{"compound": "initially clean Cu(110) after adsorption of 1.4 F atoms per nm²", "system": "lateral cell area of 0.72 nm²", "method": "r²SCAN+rVV10", "remark": "from a provisional projection", "bond-averaged F-Cu ICOHP for added F atoms with Cu coordination number 2 [eV]": -1.60, "mean ICOBI per F–Cu bond, added F with 2 Cu neighbours": 0.17}